DFT results

Q: What does DFT-PBEsol give for Pt on the Cu site in AgCu2PS4 [Pmn2_1, orthorhombic] (1 in 8)?
A: The total spin moment per cell is 0.901 Bohr magnetons and the largest single-site spin moment (m_max) is 0.244 Bohr magnetons.

Task: estimate the r²SCAN+D3(BJ) result for Cr on the Ge site in germanium disulfide [P4_2/nmc, tetragonal] (1 in 8).
Answer: total spin moment per cell 2 Bohr magnetons and largest single-site spin moment (m_max) 1.926 Bohr magnetons

Task: estimate the rVV10 result for Ge on the P site (site 1 of 6) in In4Ga3P6As [R3m, rhombohedral] (1 in 18) (remark: doubtful).
Answer: total spin moment per cell 0.352 Bohr magnetons and largest single-site spin moment (m_max) 0.029 Bohr magnetons

Q: What does MVS give for a neutral Na-site vacancy (site 2 of 2) in KNa2ScBr6 [R3, rhombohedral] (40-atom cell)?
A: The total spin moment per cell is 0.996 Bohr magnetons and the largest single-site spin moment (m_max) is 0.097 Bohr magnetons.

Task: estimate the DFT (r2SCAN) result for a neutral Cd-site vacancy in MgCdZn2O4 [I-42m, tetragonal] (32-atom cell).
Answer: total spin moment per cell 2 Bohr magnetons and largest single-site spin moment (m_max) 0.397 Bohr magnetons

Q: What does TASK give for a neutral Cr-on-Mn antisite in MnCr2Se4 [P-1] (28-atom cell)?
A: The total spin moment per cell is 1.002 Bohr magnetons and the largest single-site spin moment (m_max) is 4.336 Bohr magnetons.

Q: What does DFT-PBEsol give for Cr on the Sb site in SnSb2Te4 [R-3m, rhombohedral] (1 in 8)?
A: The total spin moment per cell is 3 Bohr magnetons and the largest single-site spin moment (m_max) is 3.603 Bohr magnetons.

Q: What does hybrid DFT (HSE06) give for P on the O site in fluorite plutonium dioxide (12.5% P)?
A: The total spin moment per cell is 15 Bohr magnetons and the largest single-site spin moment (m_max) is 3.574 Bohr magnetons.

Task: estimate the r²SCAN+rVV10 result for Sn on the Al site (site 1 of 4) in GaAl2AsSb2 [P3m1, trigonal] (1 in 16) (remark: doubtful: the moment doesn't fit the electron count, so bands are partly filled on this k-mesh).
Answer: total spin moment per cell 0.556 Bohr magnetons and largest single-site spin moment (m_max) 0.086 Bohr magnetons

Task: estimate the DFT (r2SCAN) result for Rh on the Cd site in wurtzite-stannite Cu2CdSiS4 (1 in 4).
Answer: total spin moment per cell 1 Bohr magnetons and largest single-site spin moment (m_max) 0.679 Bohr magnetons

Task: estimate the DFT (LDA) result for Ir substituting for Cd in CdCN2 [R-3m] (1 in 8) (remark: doubtful).
Answer: total spin moment per cell 0.182 Bohr magnetons and largest single-site spin moment (m_max) 0.041 Bohr magnetons

Q: What does PBEsol+U give for Ni on the Ga site in AgGaGeSe4 [I-4, tetragonal] (1 in 5)?
A: The total spin moment per cell is 2.999 Bohr magnetons and the largest single-site spin moment (m_max) is 1.428 Bohr magnetons.

Task: estimate the DFT (LDA) result for a neutral native Mo interstitial in Y2SiMoO8 [C2, monoclinic] (24-atom cell).
Answer: total spin moment per cell 0.003 Bohr magnetons and largest single-site spin moment (m_max) 0.463 Bohr magnetons

Task: estimate the DFT (r2SCAN) result for Fe on the Co site in NbIrCo2 [P4/mmm, tetragonal] (1 in 16) (remark: doubtful).
Answer: total spin moment per cell 14.61 Bohr magnetons

Q: What does DFT-PBEsol give for Be on the N site in SiN2 [Pa-3, cubic] (1 in 32)?
A: The total spin moment per cell is 1 Bohr magnetons and the largest single-site spin moment (m_max) is 0.084 Bohr magnetons.

Q: What does DFT-PBEsol give for S substituting for O (site 4 of 4) in MgMn4O8 [C2] (1 in 16)?
A: The total spin moment per cell is 0.000 Bohr magnetons and the largest single-site spin moment (m_max) is 3.169 Bohr magnetons.

Q: What does DFT-PBEsol give for P on the O site (next to 1 W) in Bi6WO12 [R-3, rhombohedral] (1 in 24)?
A: The total spin moment per cell is 1 Bohr magnetons and the largest single-site spin moment (m_max) is 0.377 Bohr magnetons.

Q: What does DFT (r2SCAN) give for Nb substituting for Si in Ni2SiO4 [Fd-3m] (1 in 4)?
A: The total spin moment per cell is 15 Bohr magnetons and the largest single-site spin moment (m_max) is 1.651 Bohr magnetons.

Q: What does vdW-DF2 give for Sb on the Si site in calcium strontium orthosilicate [P2_1/m, monoclinic] (1 in 4)?
A: The total spin moment per cell is 1 Bohr magnetons and the largest single-site spin moment (m_max) is 0.284 Bohr magnetons.

Q: What does r²SCAN+rVV10 give for a neutral Ge vacancy (next to 3 Ge and 1 Si) in Ge2Si [P-3m1] (24-atom cell)?
A: The total spin moment per cell is 0.000 Bohr magnetons and the largest single-site spin moment (m_max) is 0.000 Bohr magnetons.

Task: estimate the mBEEF result for a neutral In-site vacancy (site 1 of 3) in Sc4In3AlN8 [R3m, rhombohedral] (48-atom cell) (remark: doubtful: the moment doesn't fit the electron count, so bands are partly filled on this k-mesh).
Answer: total spin moment per cell 1.835 Bohr magnetons and largest single-site spin moment (m_max) 0.400 Bohr magnetons

Task: estimate the r²SCAN+D3(BJ)-ATM result for a neutral Sb-on-S antisite (next to 1 Cu and 1 S) in Rb2Ba3Cu2Sb2S10 [C2/m, monoclinic] (38-atom cell).
Answer: total spin moment per cell 1 Bohr magnetons and largest single-site spin moment (m_max) 0.218 Bohr magnetons

Q: What does DFT-PBEsol give for Cd on the Li site in LiCaSb [Pnma, orthorhombic] (1 in 8) (remark: doubtful)?
A: The total spin moment per cell is 0.323 Bohr magnetons and the largest single-site spin moment (m_max) is 0.022 Bohr magnetons.

Q: What does PBEsol+SOC give for Gd on the Bi site in Bi2Si3O9 [P6_3/m, hexagonal] (1 in 4)?
A: The total spin moment per cell is 6.954 Bohr magnetons, the largest single-site spin moment (m_max) is 6.741 Bohr magnetons and the highest atom-resolved orbital moment mL in absolute value is 0.018 Bohr magnetons.

Q: What does r²SCAN+SOC give for Co on the Ga site in B1 gallium nitride (25% Co) (remark: doubtful: the moment doesn't fit the electron count, so bands are partly filled on this k-mesh)?
A: The total spin moment per cell is 0.866 Bohr magnetons, the largest single-site spin moment (m_max) is 1.029 Bohr magnetons and the highest atom-resolved orbital moment mL in absolute value is 0.045 Bohr magnetons.

Q: What does DFT-PBEsol give for Sn on the P site in CrVO4-type aluminum phosphate (1 in 8)?
A: The total spin moment per cell is 1 Bohr magnetons and the largest single-site spin moment (m_max) is 0.273 Bohr magnetons.

Task: estimate the DFT (r2SCAN) result for Ca substituting for Mg (site 1 of 2) in Mg3VO4 [Cmmm] (1 in 12).
Answer: total spin moment per cell 0.000 Bohr magnetons and largest single-site spin moment (m_max) 2.336 Bohr magnetons

Task: estimate the DFT-PBEsol result for Hf on the Sr site in strontium dialuminate [C2/c, monoclinic] (1 in 4) (remark: doubtful: the moment doesn't fit the electron count, so bands are partly filled on this k-mesh).
Answer: total spin moment per cell 0.888 Bohr magnetons and largest single-site spin moment (m_max) 0.336 Bohr magnetons

Q: What does DFT (r2SCAN) give for Cl substituting for O (site 2 of 3) in BaHfAs2O8 [C2/m] (1 in 24)?
A: The total spin moment per cell is 1.001 Bohr magnetons and the largest single-site spin moment (m_max) is 0.248 Bohr magnetons.

Q: What does r²SCAN+D4 give for P on the S site (next to 1 Zn) in Zn2In2S5 [R3m, rhombohedral] (1 in 20) (remark: doubtful: the moment doesn't fit the electron count, so bands are partly filled on this k-mesh)?
A: The total spin moment per cell is 0.556 Bohr magnetons and the largest single-site spin moment (m_max) is 0.147 Bohr magnetons.

Q: What does DFT (r2SCAN) give for Se on the N site (site 2 of 2) in orthorhombic magnesium silicon nitride (3.12% Se)?
A: The total spin moment per cell is 1 Bohr magnetons and the largest single-site spin moment (m_max) is 0.089 Bohr magnetons.

Q: What does N12 give for a neutral native Ni interstitial in Ra2IrNiO6 [Fm-3m, cubic] (30-atom cell) (remark: doubtful: the moment doesn't fit the electron count, so bands are partly filled on this k-mesh)?
A: The total spin moment per cell is 4.898 Bohr magnetons and the largest single-site spin moment (m_max) is 1.418 Bohr magnetons.